At the HSE06 + spin-orbit coupling level, ZnCaSbF (P4/nmm, no. 129) shows a undoped Seebeck coefficient with scattering by density of states (600 K) of -555 μV/K and a undoped Seebeck coefficient with scattering by density of states (900 K) of -403 μV/K.